DFT results

At the an estimate of the branch point (r²SCAN) level, Ca1 Ga2 O7 Sb2 (space group R32) shows an E_BP − E_VBM of 1.97 eV.